1. HfSiO4 (I41/amd), Pt on Hf's site, with the pure elements as reservoirs: r²SCAN with HSE06 band edges (remark: not checked against measurements) formation energy (E<sub>F</sub> = E<sub>g</sub>/2) 12.44 eV, stable charge state q at midgap E<sub>F</sub> -1 e
2. alpha-alumina (No. 167), C<sub>Al</sub>–Zn<sub>Al</sub> center, minimum-energy configuration at every charge state: DFT-HSE06 (remark: the supercell may bias an open shell's anisotropy; not checked against measurements) dE_f/dε_∥ ((001) biaxial strain, tension positive, charge state +1, E<sub>F</sub> = E<sub>VBM</sub>) 2 meV/%, dE_f/dε for uniaxial stress ∥ [100] (ε > 0 in tension, q = +1, E<sub>F</sub> = E<sub>VBM</sub>, min. over orientations) -13 meV/%, max ∂E<sub>form</sub>/∂ε for [100] uniaxial stress, tension positive, maximum taken over orientations, charge state q = +1, ε<sub>F</sub> = VBM 13 meV/%
3. diamond cubic silicon (No. 227), Sb<sub>Si</sub>–Si<sub>i</sub> center, spin-polarized, total moment 1 μB at charge state +2 and 0 μB at charge state +1: HISS + one-dimensional multiphonon theory with HSE06 coupling (remark: it has rearranged away from the named sites; the pair isn't bound at some charges; from an extrapolated curve; other routes probably dominate; such values missed their lab check badly, and real capture can be far faster) direct multiphonon hole capture cross-section at 300 K, charge state +1 2.8e-19 cm²
4. c-Si (Fd-3m) containing 1.5×10²¹ O atoms per cm³ on lattice sites (3.12 at.%), periodic doping, neutral dopants in a C<sub>2v</sub> configuration, cell held at the pristine r2SCAN size and shape, no spin-orbit interaction: TASK on r²SCAN geometries (remark: not checked against measurements) calculated undoped host band gap 1.024 eV
5. non-crystalline In–Ga–Zn oxide with [In]:[Ga]:[Zn] = 1:2:1, O atom (bonded to 2 Ga and 1 Zn; 3.34 Å from the defect) at an O vacancy (charge 0; the missing O was bonded to 1 In, 1 Ga and 1 Zn; nearest metals Ga at 1.6 Å, Zn at 1.8 Å, In at 2.5 Å, Zn at 3.2 Å and Ga at 3.3 Å): HSE06 on r²SCAN geometries (remark: such values missed their lab check; a learned potential made the glass) oxygen-17 quadrupolar coupling C_Q 4.86 MHz
6. gas-phase reaction SiBr<sub>2</sub>(OH)<sub>2</sub> + H<sub>2</sub>O → SiBr(OH)<sub>3</sub> + HBr: transition-state theory with Eckart tunneling on ωB97M-V//ωB97X-D3(BJ) (remark: this method missed its lab check on rates; part of the path wasn't followed, so the barrier may be higher) common logarithm of the limiting high-pressure reaction probability per collision at 100 °C -12.2, common logarithm of the limiting high-pressure reaction probability per collision at 200 °C -10.8, common logarithm of the limiting high-pressure reaction probability per collision at 300 °C -9.8, common logarithm of the limiting high-pressure reaction probability per collision at 400 °C -9.1
7. monoclinic hafnium oxide (No. 14), Sc<sub>Hf</sub>–Y<sub>Hf</sub> center, charge -1, spin 1/2, about C1 symmetry, nucleus: O with 3 Hf at 2.04 to 2.18 Å, 2.7 Å from the atom with the most spin: PBEsol on HSE06 geometries (remark: this charge is never the stable one) ¹⁷O isotropic hyperfine coupling constant -6.51 MHz, anisotropic part b of the ¹⁷O hyperfine interaction (A∥ = a<sub>iso</sub> + 2b) -11.1 MHz, spin density integrated over the atom's Voronoi cell 0.071 electrons
8. hexagonal hafnium diboride (No. 191), Ni interstitial migration: optB86b-vdW on r²SCAN geometries (remark: not checked against measurements) migration energy in the (001) plane 1.89 eV, migration energy for three-dimensional diffusion 2.30 eV, ΔE (true interstitial − most stable form, on a host atom's site) 1.77 eV, interstitial migration energy E<sub>m</sub> along a path that never takes a substitutional site 0.12 eV
9. clean β-Ga<sub>2</sub>O<sub>3</sub>(010) surface, surface O atom (bonded to N of the adsorbate; 2.0 Å above the adsorbate-free surface's top heavy atom) beside reacted NF3 (split into NO (with O from the slab, with no bond to the surface) and 3 × F (on Ga)), θ = 0.73 nm⁻²: r²SCAN on r²SCAN+rVV10 geometries (remark: the surface is metastable, as it has a lower form; other products may be lower) ground-state QTAIM charge of O -0.54 e
10. the aqueous oxidation of the Si-Si bond of Si(SiH3)3-SiH3 (a cluster model of silicon) by H2SO5, 3 further explicit waters, etchant at 1 mol/L, its parts already together, one-step oxidation: ωB97M-V/C-PCM//B3LYP-D4 (remark: this method missed its lab check) reactant-complex free energy at 25 °C, referenced to the free reactants 37.4 kJ/mol, transition-state Gibbs free energy relative to separated reactants, formation of 2 Si-O bonds with Si-Si and O-O cleavage and 2 H transfers at 25 °C 150.1 kJ/mol, product-complex free energy at 25 °C, referenced to the free reactants -444.7 kJ/mol
11. reaction Ni(tmeda)Cl2* → Ni(CH3N(CH2)CH2CH2N(CH3)CH3)Cl2* + H* on Al/Ni-terminated NiAl(110) precovered with 11.0 H per nm², 1.64 nm² cell, tmeda: tetramethylethylenediamine: rev-vdW-DF2 (remark: this method missed its lab check on clean surfaces' barriers) energy barrier for the surface reaction from the adsorbed initial state 1.64 eV, change in apparent activation energy relative to the clean surface, both measured from the gas phase 0.11 eV
12. Ir(acac)3 adsorbed on Ir(211) precovered with 1.1 acac per nm², 1.82 nm² cell, acac: acetylacetonate: rev-vdW-DF2 Bader charge on the adsorbate (net) -0.07 e, change in surface work function after adsorption -0.79 eV, maximum harmonic vibrational wavenumber of the adsorbate 3109 cm⁻¹
13. gas-phase reaction of Cp2MoH2 with SiCl<sub>4</sub> to give Cp2Mo(H)Cl and SiHCl<sub>3</sub>: transition-state theory with Eckart tunneling on ωB97M-V//ωB97X-D3(BJ) (remark: not checked against measurements) log10 of the bimolecular rate constant in cm³/(molecule·s) at 100 °C (high-pressure limit) -34.3, log10 of the bimolecular rate constant in cm³/(molecule·s) at 200 °C (high-pressure limit) -30.3, log10 of the bimolecular rate constant in cm³/(molecule·s) at 300 °C (high-pressure limit) -27.6, log10 of the bimolecular rate constant in cm³/(molecule·s) at 400 °C (high-pressure limit) -25.7
14. P42/nmc tetragonal HfO<sub>2</sub>, La on 6.25% of cation sites, compensating O vacancies on 1.56% of O sites, in-plane cell vectors of the polar phase's (001) plane scaled by 0% biaxial strain, own orientation of lowest energy, one special quasi-random Hf<sub>30</sub>La<sub>2</sub>O<sub>63</sub> cell: DFT (LDA) (remark: not checked against measurements; the tetragonal cell is distorted, and is tetragonal only on average) orientationally averaged ε<sub>∞</sub> 5.13
15. (10-14) CoCl<sub>2</sub> with one additional CoCl<sub>2</sub> unit, reaction Co(CO)2* + 2 Cl* → CoCl2(CO)2(g) at the added Co atom (originally bonded to 4 Cl), surface unit cell of 1.49 nm²: HSE06-D3(BJ)//r²SCAN+rVV10 (remark: not checked against measurements; another spin state is close in energy) desorption energy of the volatile etch product 1.55 eV
16. Ta2C (P-3m1), dissolved Hf, rich limits set by the pure elements or spontaneous vacancies, ignoring other compounds: DFT-r2SCAN (remark: this method missed its lab check) Q (V_Ta mechanism, equilibrium, Ta-rich, from the most stable site) 8.76 eV, Q (V_Ta mechanism, equilibrium, C-rich, from the most stable site) 7.66 eV